single Cu adatom at an A-type step on Cu(111) with W in every other edge site / transition-state theory on RPBE with PBEsol's prefactor (remark: the same calculation in r2SCAN+rVV10 missed its lab check on barriers; the slab's magnetism may be an artefact; the added element's arrangement is assumed) / hopping rate per path for step descent at 25 °C: 8.8e+08 s⁻¹ / hopping rate per path for step descent at 100 °C: 4.3e+09 s⁻¹ / hopping rate per path for step descent at 250 °C: 2.7e+10 s⁻¹ / hopping rate per path for step descent at 400 °C: 7.3e+10 s⁻¹
a single Ru adatom at an A step (with a square microfacet), with Ge in every third site of its edge, of Ru(0001) / transition-state theory on RPBE with PBEsol's prefactor (remark: the same calculation in r2SCAN+rVV10 missed its lab check on barriers; functionals disagree on its spin; the added element's arrangement is assumed) / hopping rate per path for step descent at 25 °C: 0.10 s⁻¹ / hopping rate per path for step descent at 100 °C: 49 s⁻¹ / hopping rate per path for step descent at 250 °C: 57000 s⁻¹ / hopping rate per path for step descent at 400 °C: 2.8e+06 s⁻¹
single Ir adatom at a B-type step on Ir(111) with 50% Ag in the edge row, at every other site / transition-state theory on r2SCAN+rVV10 (remark: this method missed its lab check on barriers; the adatom is metastable, as it's lower once it enters or rearranges the surface; the added element's arrangement is assumed) / hopping rate per path for step descent at 25 °C: 2.2e-16 s⁻¹ / hopping rate per path for step descent at 100 °C: 1e-10 s⁻¹ / hopping rate per path for step descent at 250 °C: 0.00028 s⁻¹ / hopping rate per path for step descent at 400 °C: 1.0 s⁻¹
a single Rh adatom at a B step (with a triangular microfacet), with Ag in every second site of its edge, of Rh(111) / transition-state theory on r2SCAN+rVV10 with PBEsol's prefactor (remark: this method missed its lab check on barriers; the adatom is metastable, as it's lower once it enters or rearranges the surface; the slab's magnetism may be an artefact; the added element's arrangement is assumed) / hopping rate per path for step descent at 25 °C: 4.1e-10 s⁻¹ / hopping rate per path for step descent at 100 °C: 1e-05 s⁻¹ / hopping rate per path for step descent at 250 °C: 1.0 s⁻¹ / hopping rate per path for step descent at 400 °C: 600 s⁻¹
single Ni adatom at a B-type step on Ni(111) / transition-state theory on RPBE (remark: the same calculation in r2SCAN+rVV10 missed its lab check on barriers) / hopping rate per path for step descent at 25 °C: 26 s⁻¹ / hopping rate per path for step descent at 100 °C: 4200 s⁻¹ / hopping rate per path for step descent at 250 °C: 1.4e+06 s⁻¹ / hopping rate per path for step descent at 400 °C: 3.3e+07 s⁻¹
lone Au adatom at a square-microfaceted A step on Al(111) / transition-state theory on r2SCAN+rVV10 (remark: this method missed its lab check on barriers) / hopping rate per path for step descent at 25 °C: 3.9e+08 s⁻¹ / hopping rate per path for step descent at 100 °C: 2.1e+09 s⁻¹ / hopping rate per path for step descent at 250 °C: 1.4e+10 s⁻¹ / hopping rate per path for step descent at 400 °C: 4e+10 s⁻¹
lone Al adatom at a square-microfaceted A step on Pt(111) / transition-state theory on RPBE with PBEsol's prefactor (remark: the same calculation in r2SCAN+rVV10 missed its lab check on barriers) / hopping rate per path for step descent at 25 °C: 140000 s⁻¹ / hopping rate per path for step descent at 100 °C: 4.6e+06 s⁻¹ / hopping rate per path for step descent at 250 °C: 2.5e+08 s⁻¹ / hopping rate per path for step descent at 400 °C: 2.3e+09 s⁻¹
single Mo adatom at a close-packed step of fcc Co(100) / transition-state theory on RPBE (remark: the same calculation in r2SCAN+rVV10 missed its lab check on barriers; the adatom is metastable, as it's lower once it enters or rearranges the surface) / hopping rate per path for step descent at 25 °C: 6e-07 s⁻¹ / hopping rate per path for step descent at 100 °C: 0.0036 s⁻¹ / hopping rate per path for step descent at 250 °C: 72 s⁻¹ / hopping rate per path for step descent at 400 °C: 17000 s⁻¹
a single Mo adatom at a close-packed step of W(110) / transition-state theory on PBEsol with r2SCAN+rVV10's prefactor (remark: the same calculation in r2SCAN+rVV10 missed its lab check on barriers) / hopping rate per path for step descent at 25 °C: 7.5e-22 s⁻¹ / hopping rate per path for step descent at 100 °C: 4.1e-15 s⁻¹ / hopping rate per path for step descent at 250 °C: 1.9e-07 s⁻¹ / hopping rate per path for step descent at 400 °C: 0.0035 s⁻¹
single Ir adatom at a close-packed step on vicinal Ta(110) / transition-state theory on RPBE with PBEsol's prefactor (remark: the same calculation in r2SCAN+rVV10 missed its lab check on barriers) / hopping rate per path for step descent at 25 °C: 1.1e-15 s⁻¹ / hopping rate per path for step descent at 100 °C: 3e-10 s⁻¹ / hopping rate per path for step descent at 250 °C: 0.00048 s⁻¹ / hopping rate per path for step descent at 400 °C: 1.3 s⁻¹
single W adatom at a close-packed step on vicinal Ag(100) / transition-state theory on RPBE with r2SCAN+rVV10's prefactor (remark: the same calculation in r2SCAN+rVV10 missed its lab check on barriers; the adatom is metastable, as it's lower once it enters or rearranges the surface) / hopping rate per path for step descent at 25 °C: 0.34 s⁻¹ / hopping rate per path for step descent at 100 °C: 130 s⁻¹ / hopping rate per path for step descent at 250 °C: 120000 s⁻¹ / hopping rate per path for step descent at 400 °C: 5.1e+06 s⁻¹